First-principles data

With r2SCAN, we obtain for Ge1 Pt1 Sc2 (P2₁/m, #11) a dNN(Pt–Ge) of 2.70 Å and a dNN(Sc–Pt) of 2.76 Å.